DFT results

With DD-PBE0 on HSE06 geometries, we obtain for interstitial H next to interstitial H in α-Al2O3 [R-3c] (charge -1, spin 1/2, about C1 symmetry, nucleus: H with 2 Al at 1.65 Å, part of the defect, 5.11 Å from the atom with the most spin) (remark: this charge is never the stable one) an isotropic ¹H hyperfine coupling a of 0.09 MHz, an axial ¹H hyperfine coupling b (A∥ = a + 2b) of 0.57 MHz and a net spin on the atom (in its Voronoi cell) of 0.000 electrons.
With PBEsol on HSE06 geometries, we obtain for interstitial H next to interstitial H in HfO2 [Pca21] (charge +1, spin 1/2, about C1 symmetry, nucleus: H with 1 O at 0.97 Å and 2 Hf at 2.44 to 2.45 Å, part of the defect, 2.9 Å from the atom with the most spin) (remark: this charge is never the stable one; the electron may be partly the host's own) an isotropic ¹H hyperfine coupling a of -0.17 MHz, an axial ¹H hyperfine coupling b (A∥ = a + 2b) of 1.82 MHz and a net spin on the atom (in its Voronoi cell) of 0.003 electrons.